First-principles data

Calculations on LiWF₆ (P1̄) with r²SCAN+U yield a ΔE_f of -2.9 eV/atom. In the lab, LiWF6 (R-3) shows a formation enthalpy of -2219 kJ/mol (single crystal).
With PBE0, we obtain for Li₂BeGeO₄ (I4̄) a ΔE_f of -2.3 eV/atom.
With GGA-PBE, we obtain for Cs₂CuVS₄ (Fddd) (nonmagnetic calculation) a ΔE_f of -1.1 eV/atom.
With r²SCAN+rVV10, we obtain for CuMnBr₄ (P4̄2c) a ΔE_f of -0.7 eV/atom.